Calculated properties

zirconium vanadium carbide (Zr₂VC₃) [P3̄m1], cell parameters taken from Ta₂VC₃ | HSE06 | calculated electronic band gap: 0.00 eV